DFT results

| formula | case | functional | remark | result |
|---|---|---|---|---|
| C2/m β-Ga2O3 with 4.17% As-for-Ga substitution (1.6×10²¹ dopants per cm³) | ordered array of neutral impurities, 6 nearest-neighbor O, pure host's r2SCAN lattice, local symmetry C_s, spin-orbit coupling neglected | DFT-r2SCAN | not checked against measurements; another form is close in energy, and other methods may prefer it | computed mean energy of the impurity band in the gap (above the valence band edge) 1.69 eV; computed bottom of the impurity band in the gap (above the valence band edge) 1.39 eV; computed top of the impurity band in the gap (above the valence band edge) 1.79 eV; filling of the impurity band in the gap 100 %; share on As of the impurity band in the gap 28 %; share on As's neighbors of the impurity band in the gap 57 % |
| 3C-SiC (F-43m) with S on 6.25% of the Si sites (3.0×10²¹ cm⁻³) | periodic array of neutral dopants, at the undoped r2SCAN lattice, site symmetry 3m, no spin-orbit coupling | LAK on r2SCAN geometries | not checked against measurements; another form is close in energy, and other methods may prefer it | computed mean energy of the impurity band in the gap (above the valence band edge) 1.43 eV; computed bottom of the impurity band in the gap (above the valence band edge) 1.04 eV; computed top of the impurity band in the gap (above the valence band edge) 1.59 eV; filling of the impurity band in the gap 100 %; share on S of the impurity band in the gap 24 %; share on S's neighbors of the impurity band in the gap 40 % |
| Pmc21 MgZnO2 doped with 1.3×10^21 cm^-3 Ta on Mg sites (6.25% substitution) | ordered alloy, periodic array of neutral dopants, at the undoped r2SCAN lattice, site symmetry 1, no spin-orbit coupling | TASK on r2SCAN geometries | not checked against measurements; another form is close in energy, and other methods may prefer it | computed mean energy of the impurity band in the gap (above the valence band edge) 2.36 eV; computed bottom of the impurity band in the gap (above the valence band edge) 2.21 eV; computed top of the impurity band in the gap (above the valence band edge) 2.39 eV; filling of the impurity band in the gap 100 %; share on Ta of the impurity band in the gap 32 %; share on Ta's neighbors of the impurity band in the gap 17 % |
| heavily Be-doped 4H-SiC (P6_3mc) with 6.25% substitution on the Si sublattice (3.0×10²¹ cm⁻³) | periodically repeated neutral dopants, h site coordinated by 4 C, r2SCAN lattice constants of the pristine host, site symmetry 3m, no SOC | HSE06 on r2SCAN geometries | not checked against measurements; another form is close in energy, and other methods may prefer it; its carriers are neither clearly free nor bound; the valence band edge is ill-defined | computed mean energy of the impurity band in the gap (above the valence band edge) 0.38 eV; computed bottom of the impurity band in the gap (above the valence band edge) -0.30 eV; computed top of the impurity band in the gap (above the valence band edge) 0.86 eV; filling of the impurity band in the gap 22 %; share on Be of the impurity band in the gap 10 %; share on Be's neighbors of the impurity band in the gap 59 % |
| InGaZnO4 (R3m) with As on 11.1% of the In sites (1.4×10²¹ cm⁻³) | crystal with Ga and Zn in separate layers, periodic array of neutral dopants, at the undoped r2SCAN lattice, site symmetry m, no spin-orbit coupling | TASK on r2SCAN geometries | not checked against measurements; another form is close in energy, and other methods may prefer it | computed mean energy of the impurity band in the gap (above the valence band edge) 0.89 eV; computed bottom of the impurity band in the gap (above the valence band edge) 0.72 eV; computed top of the impurity band in the gap (above the valence band edge) 0.93 eV; filling of the impurity band in the gap 100 %; share on As of the impurity band in the gap 24 %; share on As's neighbors of the impurity band in the gap 62 % |